With r²SCAN+rVV10, we obtain for Na4Ba3P4 in Immm a shear modulus of 27 GPa and a Young's modulus of 65 GPa.
With DFT (r2SCAN), we obtain for Sc<sub>3</sub>Fe<sub>7</sub>B<sub>2</sub> in R-3m, #166 a largest atomic moment of 2.62 μB, a magnetisation of 0.97 T, a size of the spin polarisation at Fermi level of 4 % and a lead of parallel spins over the best other order of 20 meV per magnetic atom.